Simulation summary

Ta–ring bond cleavage on Si-terminated TaSi2(10-12) (Ta(cyclo[CCHCHCHCH])* → Ta* + cyclo[CCHCHCHCH]*) / rev-vdW-DF2 (remark: this method missed its lab check) / activation barrier from the adsorbed reactant 3.09 eV
the reaction CH2CHCH* → CHCHCH* + H* on Ni/Si-terminated NiSi(111) / rev-vdW-DF2 (remark: this method missed its lab check) / activation barrier from the adsorbed reactant 0.84 eV
the reaction B2* → 2 B* on Ru(0001) / optB88-vdW//rev-vdW-DF2 (remark: the same calculation in rev-vdW-DF2 missed its lab check) / activation barrier from the adsorbed reactant 0.66 eV
elementary step CH2C(CH2)NC* → CH2CCH2* + CN* on Ni-terminated δ-phase Ni2Si(100) (b < a < c setting) / rev-vdW-DF2 (remark: this method missed its lab check) / activation barrier from the adsorbed reactant 1.39 eV